Simulation summary

| Crystal | Space group | Case | Method | Remark | Result |
|---|---|---|---|---|---|
| MoSi2 | I4/mmm | interstitial Zn | PBEsol on r2SCAN geometries | not checked against measurements; may not be converged with the cell's size | solution energy of Zn relative to bulk Zn 4.64 eV |
| a-InGaZnO4 cooled at a rate of 3 × 10¹² K/s | - | O atom (bonded to 2 In, 1 Ga and 1 Zn; 3.16 Å from the defect) at an O vacancy holding two H (charge +2; as one H on metal and a hydroxyl; the missing O was bonded to 2 In and 1 Ga; nearest metals Ga at 1.9 Å, In at 2.0 Å, In at 2.3 Å, Ga at 3.3 Å and Zn at 3.6 Å) | HSE06 on r2SCAN geometries | such values missed their lab check; a learned potential made the glass | electric quadrupole coupling constant C_Q of the O-17 nucleus 2.83 MHz |
| SiF2N(CH3)2 on the Si-terminated C49-TiSi2(021) surface (a < c < b) | - | - | rev-vdW-DF2 | - | Bader charge on the adsorbate (net) -0.64 e; work function change upon adsorption at one adsorbate per 1.36 nm² -0.32 eV; highest harmonic vibrational frequency of the adsorbate 3032 cm-1 |
| Si–O bond cleavage in Si(OSiH3)F2-OSiH3 (a cluster model of SiO2) by HF in aqueous solution | - | no further explicit waters, etchant at 1 mol/L, an alternative to the lowest path found, associative path | r2SCAN-D4/SMD//B3LYP-D4 | this method missed its lab check | Gibbs energy of activation at 25 °C taken as the largest increase from the reactants or any preceding minimum 99.7 kJ mol⁻¹ |
| Ru(0001) clean surface | - | reaction WF4* → WF3* + F* (further dissociation; following WF6 → WF5* + F* and then WF5* → WF4* + F*; the grafted W is bonded to three Ru of the surface), periodic surface cell, 1.01 nm² | r2SCAN+rVV10 | - | zero-point correction to the activation barrier -0.04 eV; ZPE correction to the reaction energy -0.03 eV |
| silver–barium neutral-atom pair in isolation | - | spin treatment: unrestricted, state: lowest found | scalar-relativistic MP2 | unlike r2SCAN's | net number of unpaired electrons at 0.7 Å 5 |
| Ru-rich (1 0 0) antiphase boundary with displacement vector 1/2[1 -1 1] in CsCl-type RuAl | - | - | RPBE | not checked against measurements | areal energy of the APB, μ_Al equal to the energy per atom of elemental Al 2.577 J m-2 |
| gaseous WCl3(NH2)⁻ | - | quartet, anion of: amidotrichlorotungsten | ωB97X-D3(BJ) | - | ZPE 0.786 eV; minimum harmonic frequency ω_min 66 cm-1; highest vibrational frequency in the harmonic approximation 3650 cm-1 |
| gas-phase dissociation TaCl4(OtBu) → TaCl4 + OtBu | - | - | ωB97M-V//ωB97X-D3(BJ) | not checked against measurements | 0 K bond dissociation energy 4.21 eV |
| single Cu atom on suspended single-layer 1H-MoSe2 with one V_Se in the top face | - | - | RPBE on r2SCAN+rVV10 geometries | the same calculation in r2SCAN+rVV10 missed its lab check | Eb at the lowest-energy site, relative to the free atom (positive = bound) 2.36 eV; energy at the penetration transition state, referenced to the free atom 1.31 eV; energy at the most stable site relative to an adatom on the pristine sheet -1.68 eV; transition-state energy for passing through the sheet, relative to an adatom on the pristine sheet 1.98 eV |
| free-standing wurtzite (P6_3mc) GaN(0001) slab with 2 cation layers | - | cell: 2×2, cell area: 35 Å², adsorbates per cell: 3 × (F⁻ on positive face + H⁺ on negative face) | PBEsol on r2SCAN+rVV10 geometries | not checked against measurements | specific surface energy (mean of both faces, relative to the crystal and free HF at 0 K) 0.14 J m-2; total energy minus the energies of bulk wurtzite (B4, P63mc) and isolated HF at 0 K 77.4 meV per cation |
| fluorine substituting for oxygen in amorphous indium gallium zinc oxide (In:Ga:Zn = 2:1:1) | - | on the O site with neighbors Ga (1.86 Å), Ga (1.88 Å), Zn (2.10 Å) and In (2.14 Å) in the pristine host | HSE06 (relaxed in HSE06) | a learned potential made the glass; not checked against measurements; one site in one model | ΔE_rxn of O vacancy filling (½F2 reference, charge 0 → +1, EF = EC, negative when favored) -4.13 eV; ΔE_rxn of O vacancy filling (½F2 reference, charge +2 → +1, EF = EC, negative when favored) -4.38 eV |